{"formula": "monoclinic Sc₂GaAlN₄", "sg": "C2/m", "case": "neutral vacant Ga site, 32-atom cell, from the pure elements", "xc": "PBEsol", "ΔE_f [eV]": 5.72}
{"formula": "monoclinic In₃Al₃P₅Sb", "sg": "Cm", "case": "neutral vacant Al site (next to 3 P and 1 Sb), 36-atom cell, from the pure elements", "xc": "LDA", "remark": "doubtful: it includes the strain energy of another functional's geometry", "ΔE_f [eV]": 3.20}